At the optB88-vdW//rev-vdW-DF2 level, the reaction Al(CH3)2Cl* + ZrBr4* → Al(CH3)2BrCl* + ZrBr3* on D0₂₃-structured ZrAl3(110) with Al termination (remark: the same calculation in rev-vdW-DF2 missed its lab check; the saddle is only one stage's, and another may be higher; a much lower path may exist; DFT didn't follow the whole path) shows an activation barrier from the separately adsorbed reactants of 1.65 eV.
According to optB88-vdW//rev-vdW-DF2, the reaction IrCp(CO)2* + O* → Ir(CO)2* + cyclo[CH(O)CHCHCHCH]* on Ir(211) precovered with 7.7 O per nm² (1.82 nm² surface supercell) (remark: the same calculation in rev-vdW-DF2 missed its lab check on clean surfaces' barriers; an adsorbed state may be short-lived; a lower path, on which other bonds change too, may exist; only an estimate, as no saddle converged) has an activation barrier from the separately adsorbed reactants of 2.41 eV.
According to r2SCAN+rVV10//rev-vdW-DF2, the surface reaction of adsorbed Si3H8 with adsorbed Cl, giving adsorbed SiH3SiH2SiH2 and HCl, on Si-terminated tetragonal WSi2(112) carrying 8.0 pre-adsorbed Cl per nm² (1.24 nm² surface supercell) (remark: the same calculation in rev-vdW-DF2 missed its lab check on clean surfaces' barriers; the surface itself rearranges; the layer rearranges into a lower form than its reference; the layer has a lower arrangement that the search missed; the barrier may be too high, as the path starts above the reactants' lowest state; the layer rearranges into a higher form than its reference, and a lower one may exist; may include a further rebuilding of the surface) has an activation barrier from the separately adsorbed reactants of 1.99 eV and a reverse activation barrier from the separately adsorbed products of 0.91 eV.
At the optB88-vdW//rev-vdW-DF2 level, Al(N(CH3)2)3* + CuI* → Al(N(CH3)2)3I* + Cu* on the Al/Cu-terminated (101) surface of θ-CuAl2 (remark: the same calculation in rev-vdW-DF2 missed its lab check; the path may rise further; only an estimate, as no saddle converged) shows an activation barrier from the separately adsorbed reactants of 1.10 eV.
According to r2SCAN+rVV10//rev-vdW-DF2, the surface reaction RuCl2(ads) + H(ads) → RuCl(ads) + HCl(ads) on Al/Ru-terminated RuAl(110) (remark: the same calculation in rev-vdW-DF2 missed its lab check; the barrier may be too low, as DFT didn't follow the whole path; the saddle is mainly another motion than the bond's breaking; the slab's lower magnetic state isn't used) has an activation barrier from the separately adsorbed reactants of 2.22 eV.
At the RPBE//rev-vdW-DF2 level, the reaction TiCpCl3* + SiH3* → TiCpCl2* + SiH3Cl* on Si/Ti-terminated C54-TiSi2(131) (axes a < b < c) (remark: a much lower path may exist) shows an activation barrier from the separately adsorbed reactants of 1.80 eV.
At the RPBE//rev-vdW-DF2 level, the reaction MoCpN* + H* → MoN* + CpH* on Mo/N-terminated β-Mo2N(001) (remark: only an estimate, as no saddle converged) shows an activation barrier from the separately adsorbed reactants of 3.01 eV.
According to optB88-vdW//rev-vdW-DF2, the reaction MoCp2Cl2* + H* → MoCpCl2* + CpH* on Mo(110) (remark: the same calculation in rev-vdW-DF2 missed its lab check; the barrier may be far too high, as the path may not begin at the reactant's lowest pose; only an estimate, as no saddle converged; further bonds break past the saddle) has an activation barrier from the separately adsorbed reactants of 0.96 eV.
At the r2SCAN+rVV10//rev-vdW-DF2 level, the reaction Rh(cod)(Cp)* + O* → Rh(cod)* + cyclo[CH(O)CHCHCHCH]* on Rh(211) precovered with 7.9 O per nm² (1.78 nm² cell, cod: 1,5-cyclooctadiene) (remark: the same calculation in rev-vdW-DF2 missed its lab check on clean surfaces' barriers; the surface itself rearranges; the layer rearranges into a higher form than its reference, and a lower one may exist; an adsorbate's ring lies on the surface, and has nearly left its metal; the barrier may be too high, as the path starts above the reactants' lowest state; the barrier may be too low, as DFT didn't follow the whole path; DFT didn't follow the whole path; the slab's lower magnetic state isn't used) shows an activation barrier from the separately adsorbed reactants of 2.01 eV.
At the r2SCAN+rVV10//rev-vdW-DF2 level, the reaction Ru(hfac)2(CO)2* + O* → Ru(hfac)2(CO)* + CO2* on Ru(0001) precovered with 5.0 O per nm² (1.59 nm² cell, hfac: hexafluoroacetylacetonate) (remark: the same calculation in rev-vdW-DF2 missed its lab check on clean surfaces' barriers; the barrier may be too high, as the path starts above the reactants' lowest state; a lower path, on which other bonds change too, may exist) shows an activation barrier from the separately adsorbed reactants of 2.11 eV.
According to rev-vdW-DF2, adsorbed MoO2Br2 reacting with adsorbed Si to give adsorbed MoO2Br plus adsorbed SiBr on the Si-terminated (112) surface of tetragonal MoSi2 precovered with 16.9 Si per nm² (1.24 nm² surface supercell) (remark: this method missed its lab check on clean surfaces' barriers; the surface itself rearranges; the layer rearranges into a lower form than its reference; the layer has a lower arrangement that the search missed) has an activation barrier from the separately adsorbed reactants of 0.63 eV.
At the r2SCAN+rVV10//rev-vdW-DF2 level, the reaction MoF6* + SiI3* → MoF5* + SiFI3* on Si-terminated Mo5Si3(110) (remark: the same calculation in rev-vdW-DF2 missed its lab check; the path may rise further; a much lower path may exist; only an estimate, as no saddle converged; further bonds break past the saddle) shows an activation barrier from the separately adsorbed reactants of 1.54 eV.
At the rev-vdW-DF2 level, the reaction CH2CHCHO* + O* → CH2CHCO* + OH* on Ni(111) (remark: this method missed its lab check) shows an activation barrier from the separately adsorbed reactants of 1.37 eV.
At the RPBE//rev-vdW-DF2 level, the surface reaction NH2(ads) + O(ads) → NH(ads) + OH(ads) on Hf/N-terminated HfN(100) shows an activation barrier from the separately adsorbed reactants of 0.51 eV.
At the rev-vdW-DF2 level, the reaction Ni(acac)2* + H* → Ni(acac)* + Hacac* on Al-terminated NiAl(100) (Hacac: acetylacetone (enol), acac: acetylacetonate) (remark: this method missed its lab check; the path may rise further; an H atom lies under the surface at this top, so a lower path may exist; the barrier may be far too high, as the path may not begin at the reactant's lowest pose; only an estimate, as no saddle converged) shows an activation barrier from the separately adsorbed reactants of 2.64 eV.
According to optB88-vdW//rev-vdW-DF2, the reaction Ti(N(CH3)2)2Cl2* + H* → Ti(N(CH3)2)2Cl* + HCl* on Al-terminated Al3Ti(110) precovered with 17.1 H per nm² (1.4 nm² surface supercell) (remark: the same calculation in rev-vdW-DF2 missed its lab check on clean surfaces' barriers; the layer rearranges into a higher form than its reference, and a lower one may exist; the search may have missed a lower arrangement of the layer; only an estimate, as no saddle converged) has an activation barrier from the separately adsorbed reactants of 2.37 eV and an energy of the transition state less that on the clean surface, both relative to the gas of 1.28 eV.
At the RPBE//rev-vdW-DF2 level, Si2H6* + Cl* → SiH3SiH2* + HCl* on Si-terminated NiSi2(111) with a Cl precoverage of 8.7 per nm² (1.15 nm² surface supercell) (remark: the surface itself rearranges; the layer rearranges into a higher form than its reference, and a lower one may exist; the barrier may be too high, as the path starts above the reactants' lowest state; a lower path, on which other bonds change too, may exist) shows an activation barrier from the separately adsorbed reactants of 3.59 eV and a reverse activation barrier from the separately adsorbed products of 2.63 eV.
At the rev-vdW-DF2 level, the reaction Ta((CH3)3CN)(N(CH3)2)(NH)* + H* → Ta((CH3)3CN)(NH)* + HN(CH3)2* on N-terminated ε-TaN(10-11) (remark: this method missed its lab check; the saddle is only one stage's, and another may be higher; DFT didn't follow the whole path) shows an activation barrier from the separately adsorbed reactants of 2.47 eV.
According to rev-vdW-DF2, the reaction TiCpCl3* + SiH3* → TiCpCl2* + SiH3Cl* on Si/Ti-terminated Ti5Si3(0001) (remark: this method missed its lab check; the program warned about an electronic state) has an activation barrier from the separately adsorbed reactants of 2.14 eV.
At the rev-vdW-DF2 level, the reaction SiI* + H* → HI* + Si* on Si-terminated TaSi2(10-12) precovered with 7.9 Si per nm² (1.53 nm² surface supercell) (remark: this method missed its lab check on clean surfaces' barriers; the surface itself rearranges) shows an activation barrier from the separately adsorbed reactants of 1.04 eV.
According to rev-vdW-DF2, the reaction MoO2Br2* + Si* → MoO2Br* + SiBr* on Si-terminated Mo3Si(110) precovered with 17.7 Si per nm² (1.35 nm² cell) (remark: this method missed its lab check on clean surfaces' barriers; the surface itself rearranges; an adsorbed state may be short-lived; the layer rearranges into a higher form than its reference, and a lower one may exist; the search may have missed a lower arrangement of the layer; a lower path, on which other bonds change too, may exist; a lower minimum lies just before the saddle) has an activation barrier from the separately adsorbed reactants of 0.28 eV.
At the r2SCAN+rVV10//rev-vdW-DF2 level, the reaction H2O(a) + I(a) → HI(a) + OH(a) on Ni/Si-terminated (010) NiSi (axis setting b < a < c) (remark: the same calculation in rev-vdW-DF2 missed its lab check) shows an activation barrier from the separately adsorbed reactants of 1.03 eV.
At the r2SCAN+rVV10//rev-vdW-DF2 level, the surface step SiCH3* + H* → CH4* + Si* on Si-terminated HfSi(210) (axes b < c < a) (remark: the same calculation in rev-vdW-DF2 missed its lab check; a lower path, on which other bonds change too, may exist) shows an activation barrier from the separately adsorbed reactants of 2.09 eV.
According to optB88-vdW//rev-vdW-DF2, the surface reaction CHCHCHCHCH(ads) + O(ads) → CHCHCHCHC(ads) + OH(ads) on Pt(111) (remark: the same calculation in rev-vdW-DF2 missed its lab check) has an activation barrier from the separately adsorbed reactants of 1.31 eV.
According to RPBE//rev-vdW-DF2, NH3_ads + Cl_ads → NH2_ads + HCl_ads on mixed Al/Cu-terminated η2-CuAl(001) (b < c < a) (remark: a lower minimum lies just before the saddle) has an activation barrier from the separately adsorbed reactants of 1.83 eV.
According to rev-vdW-DF2, the reaction Si3H8* + F* -> SiH3SiH2SiH2* + HF* on silicon-terminated ZrSi2(021) (axis order c < a < b) (remark: this method missed its lab check; an adsorbed state has a lower form, perhaps behind a barrier; a pose with a barely broken bond is lower; the path may rise further; a lower path, on which other bonds change too, may exist; only an estimate, as no saddle converged) has an activation barrier from the separately adsorbed reactants of 0.94 eV.
At the rev-vdW-DF2 level, NH3* + Cl* → NH2* + HCl* on Al-terminated Ni2Al3(10-11) (remark: this method missed its lab check; a lower minimum lies just before the saddle) shows an activation barrier from the separately adsorbed reactants of 1.60 eV.